Simulation summary

## Ga7AlAs8 in F-43m, Sr on Ga's site, an ordered alloy, on the 24g site with 4 As neighbours at a mean 2.46 Å
DD-RSH-CAM results
remark: this charge state isn't settled
r$_{min}$(Sr–As), charge state q = +1: 2.83 angstrom
Δr(Sr) from the lattice site, q = +1: 1.07 angstrom